| formula | space group | case | functional | remark | result |
|---|---|---|---|---|---|
| AgHg2InS4 | I-42m | - | r2SCAN | - | volume per atom 25.3 Å³ per atom |
| RuSc4Br6 | Pbam | - | r2SCAN+rVV10 | - | shear modulus 16 GPa; E 40 GPa |
| AlNiTlBr6 | P-1 | - | r2SCAN | - | E_form -1.02 eV per atom |
| ZrIrAu | Cmcm | - | r2SCAN | - | total magnetic moment per atom 0.00 μ_B/atom |
| Mg7Ba6F26(011) surface | Immm | - | r2SCAN+rVV10 | - | surface formation energy 0.84 J/m² |
| RuPt | P4/mmm | (104) surface | r2SCAN | - | vacuum work function 5.33 eV |
| Pt3Ni2 | P-1 | - | r2SCAN | - | volume per atom 13.8 Å³ per atom |
| Ta2Ni2Mg2O9 | P-3c1 | gap: HSE06, wavelength: 589, thickness: 500 | r2SCAN+U with independent particles and HSE06's gap, at 589 nm | - | refractive index at 589 nm (for photon energies below the direct gap) 2.05; double refraction at 589 nm (if that is longer than the direct-gap wavelength) 0.054 |
| Mo3Ti3Te2Se5S5 | Cm | - | r2SCAN | - | volume per atom 22.4 Å³ per atom |
| ScMoB4 | Pbam | - | r2SCAN | - | shear modulus 189 GPa; E 446 GPa |
| Ir3Cr | P63/mmc | - | r2SCAN | - | volume per atom 13.7 Å³ per atom |
| ordered CdSe0.75S0.25 | I-42m | Br_Se | a hydrogen-like model (on r2SCAN's band mass) | a hydrogen-like estimate | dopant donor ionisation energy from the conduction-band edge 0.02 eV; depth of the deepest CTL from the closest band edge 0.02 eV |
| Ni3Mn3As4O16 | R32 | - | r2SCAN+U | the magnetic order is undecided | largest atomic magnetic moment 4.16 μB; net magnetization 0.24 T; energy advantage of parallel spin alignment over the best alternative arrangement -13 meV per magnetic atom |
| Be2Ge2AsP3 | Pc | - | r2SCAN | - | theoretical energy gap 1.02 eV |
| GaCo4GeAs2(001) surface | Pm | - | r2SCAN+rVV10 | - | surface formation energy 1.94 J/m² |
| SnMgN2 | P41212 | - | r2SCAN | - | E_form -0.47 eV per atom |
| Cu4Pt3 | R-3m | - | r2SCAN | - | ρ_calc 14.89 g cm⁻³; E_hull (compound itself excluded from the hull) 76 meV per atom; crystal binding energy relative to isolated atoms 4.76 eV per atom; total density of states (TDOS) at E_F 0.40 per eV per atom |
| IrSiSe3 | R-3 | - | HSE06 | - | theoretical energy gap 1.57 eV |
| VTaK2N4 | Pbca | - | the study of doping limits (r2SCAN, against HSE06's band edges) | - | upper limit of the Fermi level under n-type doping, measured down from the CBM -0.76 eV |
| KTaMoO6 | Pnma | - | HSE06 | - | total magnetic moment per atom 0.00 μ_B/atom |
| Cs3AsO3 | R-3c | - | r2SCAN0 | - | E_form -1.59 eV per atom |
| Th5N4H8 | R-3m | - | HSE06 | - | theoretical smallest direct gap 0.49 eV; theoretical band gap with SOC 0.32 eV |
| SnNbTiHfB5 | P-6m2 | - | r2SCAN | - | degree of flatness of the equilibrium particle shape 12.97; Wulff area ratio A_{hkl}/A_total for the dominant form 86 %; mean surface energy of the equilibrium morphology 0.49 J/m² |
| AlAuY2(331) surface | Fm-3m | - | r2SCAN | - | surface formation energy 1.09 J/m² |